First-principles data

r2SCAN run on La2Ti4Pd3Rh [No. 38] finished: ΔHf = -0.5 eV/atom
HSE12s+SOC run on Hf2S [No. 194], +1.2% biaxial strain in the (10-10) plane finished: computed energy gap = 0.0 eV
PBEsol run on HfAuCu [No. 129] finished: N(E) within ~0.2 eV of EF = 0.472 states/eV per atom, elastic constant C11 = 170.2 GPa, elastic constant C12 = 171.1 GPa, elastic constant C13 = 127.6 GPa, elastic constant C33 = 261.1 GPa, elastic constant C44 = 52.63 GPa
SG4 run on B2 CoGa [Pm-3m], at 6 GPa (remark: without LO-TO splitting) finished: ω_max(Γ) = 262 cm^-1
WC run on CrZnAl2 [No. 119] finished: ΔHf = -0.1 eV/atom
HSE06 run on Ba2SrB2O6 [No. 166] finished: computed Eg^dir = 5.214 eV
PBEsol run on Ta2SiGe [Cmmm] finished: N(E) within ~0.2 eV of EF = 0.411 states/eV per atom, average band velocity magnitude at EF = 7.506 10⁵ m/s, GH = 82.41 GPa, E_Hill = 215.1 GPa, νH = 0.305, polycrystalline P-wave velocity = 4.931 km/s
r²SCAN+D3(BJ) run on SrBi2O4 [C2/m], -0.75% biaxial strain in the (100) plane finished: softest optical mode frequency at q = 0 (negative if unstable) = 35.74 cm^-1